Ba2SrAl2SnSe9 (space group P-3m1) | N12 | ΔE_f -0.86 eV/atom
MgBeMn2Te4 (space group No. 8), +1.5% [010] uniaxial strain | DFT-PBEsol | volume 28.3 Å^3/atom
Ag2CuIn3 (space group P3m1) | DFT-PBEsol | D(E) averaged from about 0.2 eV below to about 0.2 eV above E_F 0.324 states/eV per atom
Rh3PO7 (space group R3m) | SevenNet-0 (machine-learned potential) | c44 44.58 GPa | ν (Hill average) 0.416 | longitudinal wave velocity of the polycrystalline aggregate 5.900 km s⁻¹ | transverse sound velocity v_t of the polycrystalline aggregate 2.239 km s⁻¹ | Debye temperature derived from elastic moduli 327.1 K
CaLaCo4As4 (space group No. 123) | WC | magnetic moment per atom 0.30 μB per atom
IrCu4Ag4 (space group No. 139) | SOGGA11 | calculated energy gap 0.00 eV
Mg2Pt4B (space group No. 65), -2% equibiaxial strain in (001) | DFT-r2SCAN | volume 14.5 Å^3/atom
In2GeO (space group No. 122) | DFT-r2SCAN | ΔE_f -0.57 eV/atom